Computed values

Formula	Space group	Case	Functional	Remark	Result	experiment
TiBr$_{3}$	-	sheet	RPBE	doubtful	DOS near E$_{F}$ (about ±0.4 eV) 0.756 states/eV per atom; spin polarization near the Fermi level 99.77 %	-
orthorhombic MgGeCS	Pmm2	neutral S vacancy defect (Vac$_{\mathrm{S}}$), 32-atom cell, from the pure elements	DFT-r2SCAN	-	formation energy E$_{f}$ 2.92 eV	-
cubic diamond (C)	-	(110) surface, 5.0 Å film, hydrogen-capped	PBE+D3(BJ)	doubtful	theoretical E$_{g}$ (direct) 3.859 eV	bulk C (diamond, Fd-3m): smallest direct gap = 7.3 eV
Ta5Si3	Fmmm	neutral Si vacancy (10-fold site), 32-atom cell	DFT (LDA)	-	DOS near E$_{F}$ (about ±0.4 eV) 0.380 states/eV per atom	-
orthorhombic W$_{3}$MoSi$_{8}$	Cmmm	Ga on the Si site (Ga$_{\mathrm{Si}}$) (next to 1 Mo, 5 Si and 4 W), 1 in 24	DFT-r2SCAN	-	DOS near E$_{F}$ (about ±0.4 eV) 0.136 states/eV per atom	-
monoclinic HfSe$_{2}$	P2$_{1}$/c	-	DFT-PBEsol	-	shortest interatomic contact 2.605 Å	-
hexagonal Na$_{3}$Sb	-	-	DFT-PBEsol	-	E$_{form}$ -0.43 eV/atom	formation enthalpy = -227 kJ/mol, or -0.588 eV/atom (hexagonal, 298 K)
trigonal CaMn$_{2}$P$_{2}$(11$\bar{2}$0) slab	P$\bar{3}$m1	5.6 Å film	DFT-PBEsol	-	surface energy γ 1.37 J/m2	-
antifluorite Rb$_{2}$Te	Fm$\bar{3}$m	Se on the Te site (Se$_{\mathrm{Te}}$), 1 in 8	DFT-PBEsol	-	ΔE$_{sub}$ -0.15 eV	-
Ruddlesden-Popper Rb$_{2}$CdCl$_{4}$(100) slab	-	10.4 Å film	DFT-r2SCAN	doubtful: it includes the strain energy of another functional's geometry	surface energy γ 0.18 J/m2	-
ScBr2Cl	Pm	-	DFT-PBE	doubtful: it relaxed to a cell whose proportions differ from the given one's by over 8%	hole effective mass (harmonic mean over directions) 0.721 m_0	-
B-type Sc2O3	C2/m	(100) surface, 17.2 Å film	rigid-ion Morse (force field)	-	surface energy γ 1.47 J/m2	-